Simulation summary

| Compound | Space group | Case | Theory | Remark | Result |
|---|---|---|---|---|---|
| K2MoO2S2 | C2/c | valence-band holes | r2SCAN + SOC | - | S (900 K, doping 1e+18 cm⁻³) 737 uV/K; S (900 K, doping 1e+19 cm⁻³) 539 uV/K; S (900 K, doping 1e+20 cm⁻³) 340 uV/K; S (900 K, doping 1e+21 cm⁻³) 138 uV/K |
| Cd3BeO4 | Pmn21 | electrons | r2SCAN + SOC | The undoped crystal's own electrons and holes change the coefficient by 10 μV/K or more up to 10¹⁸ per cm³ at 900 K, and the second set's often at heavier doping and lower temperature too. Those values hang on the gap, and on giving electrons and holes the same relaxation time. r2SCAN usually makes a gap too narrow. HSE06 gives these bands a gap of 1.84 eV | S (900 K, doping 1e+18 cm⁻³) -413 uV/K; S (900 K, doping 1e+19 cm⁻³) -246 uV/K; S (900 K, doping 1e+20 cm⁻³) -97 uV/K |
| LiY3Si2O8F2 | C2/c | electron transport | HSE06 + SOC | - | S (900 K, doping 1e+18 cm⁻³) -616 uV/K; S (900 K, doping 1e+19 cm⁻³) -419 uV/K; S (900 K, doping 1e+20 cm⁻³) -229 uV/K; S (900 K, doping 1e+21 cm⁻³) -83 uV/K |
| SrGeV2O8 | C2/c | electrons | r2SCAN + SOC | - | S (900 K, doping 1e+18 cm⁻³) -804 uV/K; S (900 K, doping 1e+19 cm⁻³) -605 uV/K; S (900 K, doping 1e+20 cm⁻³) -406 uV/K; S (900 K, doping 1e+21 cm⁻³) -204 uV/K |